Simulation summary

When YSc2In3Se6 [C2/m] is calculated with r2SCAN+rVV10, the mean net atomic charge of Y from Bader analysis is 1.93 e, the mean net atomic charge of Sc from Bader analysis is 1.78 e, the mean net atomic charge of In from Bader analysis is 0.65 e and the mean net atomic charge of Se from Bader analysis is -1.24 e.

When PuScNa2Te4 [P2/m, monoclinic] is calculated with r2SCAN+rVV10, the electron effective mass m* is 8.70 m₀.

When In2Zn3Pd4 [C2/m, monoclinic] is calculated with r²SCAN, the elastic constant C11 is 198 GPa, the elastic constant C12 is 124 GPa, the elastic constant C13 is 101 GPa, the elastic constant C22 is 156 GPa, the elastic constant C23 is 119 GPa and the elastic constant C33 is 170 GPa.

We ran r2SCAN+rVV10 on MgCuCsS2 [Cmme, orthorhombic] and found that its d_NN(Cu–S) is 2.15 Å, its d_NN(Mg–S) is 2.46 Å and its d_NN(Cs–S) is 3.53 Å.

When Zr4GaC2Bi [P-6m2, hexagonal] is calculated with r²SCAN, the Zr 4d PDOS per atom integrated over occupied states is 2.9, the mean energy of the filled zirconium 4d states measured from the Fermi level is -2.70 eV, the Ga 4s PDOS per atom integrated over occupied states is 1.3, the mean energy of the filled gallium 4s states measured from the Fermi level is -5.78 eV, the Ga 4p PDOS per atom integrated over occupied states is 2.2 and the mean energy of the filled gallium 4p states measured from the Fermi level is -1.84 eV.

We ran r2SCAN+U+rVV10 on FeSn2F6 [P-1] and found that its mean net atomic charge of Fe from Bader analysis is 1.58 e, its mean net atomic charge of Sn from Bader analysis is 1.64 e and its mean net atomic charge of F from Bader analysis is -0.81 e.

We ran r2SCAN+rVV10 on SnY2I2 [P-3m1, trigonal] and found that its average volume per atom is 35.2 Å^3/atom.

When V4AgTe8 [F-43m, cubic] is calculated with r2SCAN+rVV10, the calculated energy gap including spin-orbit interaction is 0.00 eV.

When Mo6V5Ti [Immm, orthorhombic] is calculated with r²SCAN, the wavelength of the reflectance dip is 420 nm and the reflectivity at the bottom of the spectral dip is 55 %.

When K2UGeO6 [P42/m] is calculated with r2SCAN shifted to the HSE06 gap, the energy at which direct absorption first reaches 1 per micrometre is 4.47 eV, the calculated excess of the optical onset over the energy gap is 0.16 eV, the energy at which direct absorption first reaches 10 per micrometre is 5.08 eV, the direct optical absorption coefficient α at λ = 589 nm is 0.00 per μm and the ideal PCE at 0.5 μm absorber thickness (direct transitions only) is 0.0 %.

We ran r2SCAN+rVV10 on RuAgTl2Cl6 [C2/m, monoclinic] and found that its absolute local spin moment on Ru including SOC is 0.71 μB.

We ran r²SCAN on AlSrIO6 [P-31c, trigonal] and found that its average volume per atom is 13.2 Å^3/atom.

When CoBiSr2O6 [I4/m, tetragonal] is calculated with r2SCAN+U, the absolute local spin moment on Co including SOC is 2.93 μB.

When AlY2La [Immm, orthorhombic] is calculated with r²SCAN, the electric field gradient (EFG) V_zz at aluminum nuclei is 0.15 ×10²¹ V/m², the EFG asymmetry parameter η at the Al site is 0.48, the magnitude of the Al quadrupole coupling constant is 0.545 MHz and the max. NQR freq. (Al) is 0.157 MHz.

We ran r2SCAN+rVV10 on Na2Ir(OH)6 [P-1] and found that its Pugh ratio (K/G) is 1.77, its compressional wave velocity is 3.93 km s⁻¹, its S-wave velocity V_S is 2.23 km s⁻¹, its average sound speed v_avg is 2.48 km s⁻¹, its Debye temp. is 356 K and its lower limit of lattice thermal conductivity is 1.1 W/(m K).

We ran r²SCAN on AgZnF4 [P21/c] and found that its Curie–Weiss temperature is -22 K.